Computed values

low-density amorphous InGaZnO4 (5.53 g/cm³), O atom (bonded to 2 In and 2 Zn at 1.97 to 2.18 Å), quenched structure 2, no defects
functional: r2SCAN with semicore states
remark: such values missed their lab check; a learned potential made the glass; the sign means little, as η is near 1
NQCC C_Q for ¹⁷O: -2.70 MHz